Li4Ba2SrCaP4 (C2/m); HSE06 (remark: doubtful: it includes the strain energy of another functional's geometry); Li2BaCaP2–Li2BaSrP2 mixing energy (P-3m1 endmembers as reference): 7.445 meV/atom